DFT results

1. unmodified nickel (111), ordered monolayer of the phosphonic acid C11H23O3P (R-PO(OH)2 → RPO3H* + ½ H2, R = undec-10-enyl), 3.85 molecules per nm², 1 per cell: BEEF-vdW on rev-vdW-DF2 geometries (remark: not checked against measurements) reaction energy per molecule relative to the uncoated surface and gas-phase molecules (negative = favorable) -1.61 eV, work function of the bare surface 5.28 eV
2. unfunctionalized RuO₂(110), ordered monolayer of C6H6O (R-OH → RO* + H*, R = phenyl, H* on a surface anion), 3.4 molecules per nm², 2 per cell: rev-vdW-DF2 (remark: not checked against measurements; r2SCAN+rVV10's magnetism here may be an artefact; without spin, though the layer may be magnetic) reaction energy per molecule relative to the uncoated surface and gas-phase molecules (negative = favorable) -2.07 eV, reaction energy per unit area relative to the uncoated surface and gas-phase molecules (negative = favorable) -7.1 eV/nm²